DFT results

the Cu-doped (11-21)[1-100] symmetric tilt GB in hcp Ru (solute coverage of one atom per 0.84 nm²) was studied in RPBE (remark: the same calculation in r2SCAN missed its lab check), where its minimum segregation energy over all sites, relative to a substitutional site in bulk Ru (negative if bound) equals -0.50 eV.